Calculated properties

Hf₂WGa₃ in #166
functional: DFT-HSE06
E_f: -0.4 eV/atom

Sc2RhSn in P4/mmm
functional: RPA@r2SCAN
remark: doubtful: it includes the strain energy of another functional's geometry
E_f: -0.8 eV/atom

CaZnGe in #129
functional: TPSS
remark: doubtful: it includes the strain energy of another functional's geometry
E_f: -0.5 eV/atom

AgRhS2 in R-3m
functional: RPA@r2SCAN
E_f: -0.5 eV/atom

GaAl₃N₂P₂ in #35
functional: RPA@r2SCAN
E_f: -0.8 eV/atom

TaW₃ in #71
functional: r2SCAN+SOC
E_f: -0.1 eV/atom

B₅N₃Sb₂ in #44
functional: DFT-HSE06
remark: doubtful: it includes the strain energy of another functional's geometry
E_f: 0.1 eV/atom

InGa₆Sb₇ in #119
functional: DFT (LDA)
remark: doubtful: it includes the strain energy of another functional's geometry
E_f: -0.1 eV/atom